{"compound": "orthorhombic BeMn₃O₄", "space_group": "Pmn2₁, No. 31", "method": "r2SCAN+U", "maximum local magnetic moment [μ_B]": 3.99, "magnetization [T]": 0.00, "energy of the lowest non-ferromagnetic order relative to the ferromagnetic state [meV per magnetic atom]": -150}
{"compound": "rhombohedral HfNbCu₂", "space_group": "R3m, No. 160", "method": "r2SCAN", "volume [Å3/atom]": 15.5}
{"compound": "Pt3Zn5Sn2", "space_group": "R-3m", "method": "r2SCAN", "crystal density [g/cm³]": 10.82, "decomposition energy (negative if stable) [meV/atom]": 38, "crystal binding energy relative to isolated atoms [eV/atom]": 3.54, "density of states at the Fermi level [per eV per atom]": 0.35}
{"compound": "rock-salt CdS", "space_group": "Fm-3m", "method": "r2SCAN", "ΔHf [eV/atom]": -0.73, "lab value": "CdS (greenockite, P63mc): formation enthalpy -0.839 eV/atom (298.15 K)"}
{"compound": "Nb4MnFeGe", "space_group": "P2/m", "method": "r2SCAN", "volume [Å3/atom]": 15.7}
{"compound": "triclinic AgIn₂O₂(OH)₄", "space_group": "P1̄, No. 2", "system": "(011) surface", "method": "r2SCAN+rVV10", "remark": "perhaps lowered by a distortion", "surface formation energy [J/m^2]": 1.14}
{"compound": "tetragonal Al₂AsP", "space_group": "P4̄m2, No. 115", "method": "r2SCAN", "volume [Å3/atom]": 21.7}
{"compound": "rhombohedral Ca₂Mg₃CdNiS₇", "space_group": "R3m, No. 160", "method": "r2SCAN", "volume [Å3/atom]": 19.0}